Sb-substituted Si dangling bond back-bonded to two C and one N near the interface between nitrided SiO2 and 4H-SiC(11-20), 0.7 Å into the 4H-SiC from interface 1; TASK (remark: one site in one model; shallow levels aren't counted); charge state of lowest formation energy for EF from Ev to Ec of 4H-SiC: 0.00 e